Simulation summary

Compound	Symmetry	Case	Functional	Volume per atom [Å^3/atom]
CoRuSi$_{4}$	R-3m, No. 166	at 8 GPa	GGA-PBE	13.5